Q: What does DFT (PBEsol) give for the (100) surface of GdFe2B2 (I4/mmm) (3.6 Å film)?
A: The work function is 3.08 eV.

Q: What does r²SCAN+rVV10 give for the (10-10) PdCoSb2 surface (P-3m1, no. 164) (13.7 Å thick film)?
A: The work function is 4.79 eV.

Q: What does r²SCAN+SOC give for the (100) surface of Ag4ZnIn2 (C2/m) (11.9 Å film)?
A: The work function is 3.96 eV.

Q: What does r²SCAN+SOC give for the (1 1 0) AuRuLa4 surface (C2/c, no. 15) (13.9 Å thick film)?
A: The work function is 2.76 eV.

Task: estimate the DFT (r2SCAN) result for the (1 1 0) ZnIrCrTi surface (F-43m, no. 216) (4.3 Å thick film) (remark: doubtful).
Answer: work function 4.21 eV

Task: estimate the optPBE-vdW result for the (010) surface of Hf2ZrCN2 (Immm) (11.4 Å film).
Answer: work function 2.76 eV

Task: estimate the r²SCAN+D3(BJ)-ATM result for the (1 0 0) In2AgAsSe2 surface (I-4m2, no. 119) (10.7 Å thick film).
Answer: work function 4.67 eV

Task: estimate the DFT (PBEsol) result for the (100) surface of MnPt7Si2 (I4/mmm) (7.9 Å film) (remark: not the ground state).
Answer: work function 5.19 eV

Task: estimate the DFT (r2SCAN) result for the (110) surface of FeRh2Al3 (P4/mmm) (6.2 Å film).
Answer: work function 4.76 eV

Q: What does BEEF-vdW give for the (1 1 0) RhIrFeSc surface (F-43m, no. 216) (8.7 Å thick film)?
A: The work function is 4.43 eV.

Task: estimate the DFT (r2SCAN) result for the (11-20) Pt3SrBa3 surface (R-3, no. 148) (9.3 Å thick film).
Answer: work function 2.34 eV

Task: estimate the TM result for the (10-10) CoIr surface (P-3m1, no. 164) (9.2 Å thick film).
Answer: work function 5.19 eV

Task: estimate the vdW-DF3-opt2 result for the (1 0 0) Pt2BaAs2 surface (I4/mmm, no. 139) (6.7 Å thick film).
Answer: work function 4.07 eV

Task: estimate the hybrid DFT (HSE06) result for the (100) surface of AgAl (C2/m) (12.2 Å film).
Answer: work function 4.36 eV

Q: What does DFT-LDA give for a (100)-oriented film of Tc2P3 (~10 Å thick)?
A: The work function is 5.28 eV.

Q: What does hybrid DFT (HSE06) give for the (1 0 0) Mo2WO6 surface (P4_2/mnm, no. 136) (7.4 Å thick film)?
A: The work function is 6.28 eV.